Computed values

When Cu3P (#164) (cell and coordinates from the r²SCAN meta-GGA) is calculated with LAK + Boltzmann transport with a constant mean free path (remark: the same calculation in r2SCAN missed its lab check; the lattice has imaginary phonons at 295 K in one or more functionals; a component's sign depends on the scattering that is assumed), the 295 K ordinary Hall coeff. (low field, B along a, − for electrons, + for holes) is 0.520 ×10⁻¹⁰ m³/C, the ordinary weak-field Hall coefficient at 295 K with the field along the c axis (negative for electron-like carriers) is 4.06 ×10⁻¹⁰ m³/C and the orientationally averaged weak-field ordinary Hall coefficient at 295 K is 1.70 ×10⁻¹⁰ m³/C.
When a single gas-phase pair of neutral Ar and Mo atoms (lowest electronic state found, positive when Mo carries the partial positive charge) is calculated with scalar-relativistic r2SCAN, the dipole moment function μ(R) at R = 0.6 Å is 2.96 D, the dipole moment function μ(R) at R = 0.7 Å is 3.98 D, the dipole moment function μ(R) at R = 0.8 Å is 2.59 D, the dipole moment function μ(R) at R = 0.9 Å is 1.96 D, the dipole moment function μ(R) at R = 1 Å is 1.28 D and the dipole moment function μ(R) at R = 1.1 Å is 0.45 D.
When a chlorine–silicon defect pair (Cl_C–Si_C) in 4H-SiC (#186) (4H polytype, +3 charge state, C1 symmetry) is calculated with HSE06 at r2SCAN's lattice, the average distance between the defect Si atom and 4 neighboring Si atoms is 2.145 Å.
We ran one-shot HSE06 on r2SCAN+rVV10 orbitals and geometries on a free-standing (010) film of 6 cation layers cut from monoclinic (P21/c) ZrO2 (with 4 H2O taken up on each face per 27 Å² cell) (remark: not checked against measurements) and found that its E_form from bulk monoclinic P21/c and free molecular H2O at 0 K is -197.5 meV per cation.
When a fluorine–nitrogen defect pair (F_O–N_i) in monoclinic HfO2 (#14) (net charge 0, oxygen site of coordination number 3, defect symmetry C1) is calculated with r2SCAN meta-GGA, the length of the defect's N-O bond is 1.504 Å, the mean F–Hf distance (defect F to 3 Hf neighbours) is 2.196 Å and the net integrated spin magnetization is 0 Bohr magnetons.
We ran PBEsol ΔSCF on r2SCAN+rVV10 geometries on an O atom (bonded to H and C) of intact adsorbed acetic acid on bare Si0.5Ge0.5(100), with buckled dimers (p(2×2)) (coverage 0.82 per nm²) (remark: one random arrangement of the alloy; less sure, as electrons probably drifted into a level that the hole pulls down) and found that its BE(O 1s) relative to E_vac of the surface prior to adsorption (single-line experimental calibration) is 538.85 eV.
We ran PBE0-D3(BJ)//ωB97X-D3(BJ) on the gas-phase dissociative ionization e⁻ + GaMe2Et → GaMeEt⁺ + CH3 + 2 e⁻ (remark: not checked against measurements) and found that its thermochemical threshold Eth(0 K) is 8.94 eV.
We ran HSE06//r2SCAN+rVV10 on the reaction O(surface) + F2(g) → 2 F(surface) + 1/2 O2(g) on fluorinated α-Al2O3(0001), with 15.3 bridging F per nm², after replacing 2.2 O per nm² by 2 F each (surface unit cell of 1.37 nm²) (remark: not checked against measurements; a rebuilt layer, which a real surface needn't reach) and found that its ΔEr averaged over coverage from 0 to this value is -3.72 eV.